As2 Co2 La1 [I4/mmm] / r2SCAN meta-GGA / lanthanum phonon band centre 106 cm-1 / cobalt phonon band centre 184 cm-1 / arsenic phonon band centre 180 cm-1
Cr2 F8 Mo1 [C2/m] / r2SCAN+U (remark: has imaginary modes) / largest imaginary phonon frequency -261 cm-1
N3 W1 Y1 [C2/c], at 600 K / r2SCAN meta-GGA / lattice thermal conductivity (k_L) 3.6 W/m·K / monoisotopic lattice thermal conductivity 3.6 W/m·K / lattice thermal conductivity at a grain size of 100 nm 2.9 W/m·K / lattice heat diffusivity 1.5 mm²/s / C_V 2.47 MJ/(m³ K) / heat-capacity-weighted anharmonic linewidth-to-frequency ratio in percent 3.7
As1 P1 Sn1 Zn1 [Cc], at 300 K / r2SCAN meta-GGA / single-grain lattice thermal conductivity κ_l (a axis, 100 nm grain) 6.4 W/m·K / lattice thermal conductivity κ_L of an individual 100 nm crystallite along the b axis 6.1 W/m·K / single-grain lattice thermal conductivity κ_l (c axis, 100 nm grain) 6.7 W/m·K